- Si vacancy near the SiO2-covered polar faces of 4H-SiC, 3.2 Å into the 4H-SiC from interface 1, the Si face, (0001), of 4H-SiC against SiO2, at a site bonded to 4 C: DFT-HSE06 (remark: one site in one model; this method missed its lab check) A_iso(C-13) at the site of maximum spin density, q = -3 119.1 MHz